First-principles data

- bare Mo(110) surface, surface Mo atom (bonded to 10 Mo, and to N of the adsorbate; 0.1 Å above the adsorbate-free surface's top heavy atom; one of 3 alike) beside adsorbed atomic N, areal coverage of 0.89 per square nanometer: PBEsol ΔSCF on r²SCAN+rVV10 geometries E_B(Mo 3d5/2) (E_F = 0, calibrated to one experimental line) 227.91 eV, Mo 3d5/2 chemical shift referenced to the substrate's own Mo 3d5/2 line 0.02 eV